Computed values

Calculations on the point defect Gd_{Zr} in orthorhombic perovskite lead zirconium oxide (Pbam, #55) with HSE06 (remark: this charge state isn't settled) yield a distance between Gd and its nearest neighbor O in the +1 charge state of 2.21 angstrom, a Gd off-site displacement, q = +1 of 0.07 angstrom, a distance between Gd and its nearest neighbor O in the -1 charge state of 2.20 angstrom and a Gd off-site displacement, q = -1 of 0.04 angstrom.
With ωB97M-V//ωB97X-D3(BJ), we obtain for the gas-phase dissociative electron attachment e⁻ + disilazane → SiH3NH + SiH3⁻ (remark: not checked against measurements) a 0 K thermochemical limit for the reaction of 3.21 eV.